Simulation summary

SiP, neutral P-on-Si antisite in a sheet, 64-atom cell
functional: LDA
computed widest DOS gap near the Fermi level EF: 1.216 eV
computed ε(lowest unoccupied) − ε(highest occupied): 0.000 eV

RbInP in C2/m, (010) surface, 6.2 Å film
functional: r2SCAN
valence band maximum below the vacuum level: 2.9 eV

ScRh2Ni in P4/mmm, Ag substituting for Rh, 1 in 16
functional: HSE06
near-Fermi-level density of states (DOS, window half-width ≈ 0.4 eV): 0.698 states/eV per atom

ScBiRu2O6 in R3, #146
functional: PBEsol
remark: doubtful: it relaxed to a cell whose proportions differ from the given one's by over 8%
near-Fermi-level density of states (DOS, window half-width ≈ 0.4 eV): 0.660 states/eV per atom